{"formula": "bilayer of α-In2Se3-type In2S3 (fourfold side up) on α-In2Se3-type In2S3 (fourfold side down) midway between AbBcA BcAaB and AbBcA CaBbC stacking", "case": "stacking notation starts at the bottom, capitals mark anions", "xc": "r²SCAN+rVV10", "remark": "not checked against measurements", "energy relative to AbBcA BcAaB stacking [meV per unit cell]": 20.19, "vertical distance between the nearest atomic planes of adjacent layers [Å]": 3.134}
{"formula": "one additional C atom incorporated in an amorphous WSi2 matrix", "case": "average over simulation cells, zero-point energy not included", "xc": "RPBE on rescaled r²SCAN geometries", "remark": "not checked against measurements; a cell of the glass isn't fully settled; for H in metallic glasses such barriers are mostly above the measured ones; a learned potential made the glass", "activation energy of permeation (per atom, from diamond) [eV]": 2.30, "E_a,diff [eV]": 1.96}
{"formula": "reaction Al(CH2CHCH2)(N(CH3)2)2* → Al(CH2CHCH2)(N(CH3)2)* + N(CH3)2* on Al/Co-terminated CoAl(110)", "xc": "RPBE//rev-vdW-DF2", "transition-state energy relative to the gas-phase reactant [eV]": -0.68}
{"formula": "substrate-free Hf0.5Zr0.5O2 film 6 cation layers thick, cut parallel to the (110) plane of the tetragonal P42/nmc crystal", "case": "3.6 x 3.6 x 5.2 Å reference cell for hkl, interleaved Hf and Zr planes, top and bottom surfaces each with 1 HCl adsorbed per 26 Å² cell", "xc": "HSE06 on r²SCAN+rVV10 geometries", "remark": "not checked against measurements; it may have no barrier to the lower form; sensitive to the arrangement of H; only metastable", "magnitude of the vacuum-level offset between the two faces [eV]": 0.01, "change in ionization potential relative to the bare film (from the bulk VBM, averaged over both surfaces) [eV]": -0.41}
{"formula": "amorphous InGaZnO4", "case": "one H2 molecule, at one cell's bottleneck, in a ring of 1 Ga, 1 In, 2 Zn and 4 O atoms, centred 2 Å from the nearest atom of the undisturbed glass, closest contact H to Zn 1.97 Å, at the transition state", "xc": "r²SCAN+rVV10", "remark": "a learned potential made the glass; bonds of the glass change; for the intact gas, which may also react with the glass", "harmonic wavenumber ν̃ of the highest-frequency guest mode in a rigid glass matrix [cm^-1]": 4120, "2nd largest harmonic wavenumber of the guest species with the host immobilized [cm^-1]": 940, "harmonic wavenumber ν̃ of the 3rd highest guest mode in a rigid glass matrix [cm^-1]": 770, "harmonic vibrational frequency of the guest's 4th highest mode with the glass atoms frozen [cm^-1]": 710, "harmonic vibrational frequency of the guest's 5th highest mode with the glass atoms frozen [cm^-1]": 510}
{"formula": "bare Rh(111)", "case": "reaction HfCl4 → HfCl3* + Cl* (dissociative adsorption), 0.99 nm² cell", "xc": "r²SCAN+rVV10", "remark": "this method missed its lab check on barriers; r2SCAN+rVV10's magnetism here may be an artefact", "activation barrier from the adsorbed state [eV]": 0.16, "E_TS − E(separated reactants) [eV]": -2.52, "barrier for the reverse reaction [eV]": 0.00}
{"formula": "gaseous Ru(acac)3", "case": "name: tris(acetylacetonato)ruthenium", "xc": "binary-encounter-Bethe (BEB) theory on Hartree-Fock orbitals with an ωB97M-V threshold", "remark": "not checked against measurements; Hartree-Fock's electronic state may differ from DFT's", "peak value of the total electron ionisation cross-section Q_ion [Å²]": 46.6, "electron impact energy at maximum σ_ion [eV]": 83}
{"formula": "a single Ru adatom on Cu(100) with Pt in a quarter of its top layer", "xc": "transition-state theory on r²SCAN+rVV10", "remark": "not checked against measurements; the adatom is metastable, as it's lower once it enters or rearranges the surface; the added element's arrangement is assumed", "k_hop per path along the easiest direction (T = 25 °C) [s⁻¹]": 0.36, "k_hop per path along the easiest direction (T = 100 °C) [s⁻¹]": 150, "k_hop per path along the easiest direction (T = 250 °C) [s⁻¹]": 140000, "k_hop per path along the easiest direction (T = 400 °C) [s⁻¹]": 6.6e+06}
{"formula": "SiC", "sg": "F-43m", "case": "substitutional V on the Si site at the (111) extrinsic stacking fault, charge state +1", "xc": "HSE06 on r²SCAN geometries", "remark": "not checked against measurements", "dopant segregation energy at the site closest to the fault plane, taken from the side of the polar fault with the lower dopant energy, negative values meaning segregation is favored [eV]": 0.188, "dopant segregation energy at the most favorable site near the fault, taken from the side of the polar fault with the lower dopant energy, negative values meaning segregation is favored [eV]": 0.056}
{"formula": "IrAl", "sg": "Pm-3m", "case": "freestanding 2.33 nm (110) film, 11 monolayers", "xc": "r2SCAN", "remark": "not checked against measurements", "energy per atom relative to the bulk crystal at 0 K [eV per atom]": 0.142, "excess energy per unit nominal surface area at 0 K [J m⁻²]": 1.97}
{"formula": "amorphous Si3N4 with 4.3 F and 4.3 NH per nm²", "case": "band of the antisymmetric Si-N stretch of NH bonded to two Si (mixed with the bend of NH bonded to two Si; one mode per cell), slab model with a cell area of 1.2 nm²", "xc": "r²SCAN+rVV10", "remark": "not checked against measurements; one small patch, and a learned potential made the glass", "IR band intensity per simulation cell (electric field along the surface normal) [km/mol]": 0.3}
{"formula": "gas-phase reaction SiF3(OtBu) → SiF3(OH) + Me2C=CH2", "xc": "ωB97M(2)//PBE0-D3(BJ)", "remark": "not checked against measurements", "enthalpy of activation at 298 K (one step) [kJ mol⁻¹]": 206.9}
{"formula": "a-HfO2-coated a-SiO2", "case": "O atom (bonded to 2 Si at 1.63 Å with an angle of 130°; 5.9 Å into the amorphous SiO2 from the interface) in a stack", "xc": "HSE06 ΔSCF", "remark": "atoms' shifts narrowly missed their lab check; one small model of the interface; includes this model's interface dipole", "O 1s core-electron binding energy shift (ΔCEBE), with the a-HfO2 interior average set to zero [eV]": 1.87}
{"formula": "Os", "sg": "P6_3/mmc", "case": "intrinsic I_2 fault on the (0001) plane, normal strain of −3% across the plane (negative = compressive), σ_⊥ held at the resulting value and its work included", "xc": "r2SCAN", "remark": "not checked against measurements", "planar fault energy [mJ/m²]": 1046}
{"formula": "solid Ag(C8H23Si3)(C11H20N2) (C8H23Si3 has SMILES CC[Si-]([Si](C)(C)C)[Si](C)(C)C, C11H20N2 has SMILES CC(C)(C)n1[c-][n+](C(C)(C)C)cc1)", "case": "molecular solid, space group: P-1, formula units per primitive cell: 2", "xc": "rev-vdW-DF2", "volumetric mass density [g/cc]": 1.257, "wavenumber of the lowest-lying optical phonon at the Brillouin zone center [cm^-1]": 14}
{"formula": "non-crystalline Al2O3 on top of a single WSe2 monolayer", "case": "Al atom (bonded to 4 O at 1.74 to 1.82 Å; 2.2 Å into the amorphous Al2O3 from the interface) in a stack", "xc": "r²SCAN ΔSCF on HSE06+D3(BJ) geometries", "remark": "atoms' shifts narrowly missed their lab check; one small model of the interface; the frozen core made Al's shifts 12% off in test molecules", "Al 2p core-electron binding energy shift (ΔCEBE), with the a-Al2O3 interior average set to zero [eV]": -0.12}
{"formula": "bare W(110)", "case": "C atom (bonded to 3 H and N; one of 8 alike) of intact adsorbed Hf(NMe2)4, coverage 0.88 per nm²", "xc": "r²SCAN on r²SCAN+rVV10 geometries", "remark": "at best metastable, as a reacted form is lower", "Bader charge on C in the ground state [e]": 0.40, "highest minus lowest initial-state C 1s core-level shift (CLS) among like atoms [eV]": 0.56}
{"formula": "O-deficient site (V_O) with added S close to the a-HfO2/a-In2O3 interface", "case": "1.0 Å from interface 1 on the amorphous HfO2 side", "xc": "HSE06", "remark": "one site in one model; shallow levels aren't counted", "equilibrium trap charge state with E_F at E_v of a-In2O3 [e]": 4, "most stable charge state when E_F lies at the CBM of a-In2O3 [e]": 0.00}
{"formula": "one rhenium atom on free-standing monolayer 1H-WS2 with one tungsten vacancy", "xc": "r²SCAN+rVV10", "remark": "this method missed its lab check; a second code binds it more weakly", "E_b at the lowest-energy site, relative to the free atom (positive = bound) [eV]": 12.82}
{"formula": "solution-phase equilibrium [TaOCl(OH)3(H2O)]⁻ ⇄ [TaOCl(OH)4]²⁻ + H⁺ (solvent: water)", "xc": "ωB97M-V/SMD//B3LYP-D4 with 12 explicit outer waters plus a DLPNO-CCSD(T) correction found without them", "remark": "the same calculation in ωB97M-V/SMD missed its lab check; the method's mean absolute error on like measurements is 1.9 log units", "pKa value at 25 °C": 7.0}
{"formula": "Si(111) whose top-layer Si atoms each carry one F", "case": "etch step (*Si)3Si• + CH3F(g) → (*Si)3SiF + CH3(g) (the dangling bond taking F from CH3F), in-plane supercell area: 1.15 nm2", "xc": "r²SCAN+rVV10", "remark": "its electronic state is in doubt", "zero-point energy correction to the activation barrier, relative to the adsorbed state [eV]": -0.06, "ΔZPE of the transition state relative to the separated reactants [eV]": -0.03}
{"formula": "an adatom of Sn on free-standing monolayer 2H-MoSe2", "xc": "HSE06", "remark": "a charge is only barely stable", "most positive thermodynamically stable charge [e]": 2, "minimum stable charge state [e]": 0.00}
{"formula": "Ti–O bond cleavage in Ti(OH)2F-OTi(OH)3 (a cluster model of TiO2) by H2O2 in aqueous solution with the reagent's O–O bond left intact", "case": "1 M etchant, 3 more waters treated explicitly, bond from the metal to the incoming group forms first", "xc": "ωB97M-V/C-PCM//B3LYP-D4", "remark": "this method missed its lab check; the metal has fewer neighbors than in many solids, so may react far more easily than its film; the metal may hold too few waters; ωB97M-V's barriers on metals are below measured ones; forms with a further bridge, which can be much lower, were left out", "activation free energy at 25 °C (largest rise from the reactants or any earlier minimum) [kJ mol⁻¹]": 55.1, "log10(k_Eyring/s⁻¹) per bond at 25 °C with 1 mol/L etchant": 3.1}
{"formula": "the gas-phase dissociative ionization e⁻ + RuF4 → RuF3⁺ + F + 2 e⁻", "xc": "CCSD(T)//ωB97X-D3(BJ)", "remark": "not checked against measurements; a ground state's spin is unsure", "E_th (thermochemical, 0 K) [eV]": 14.19}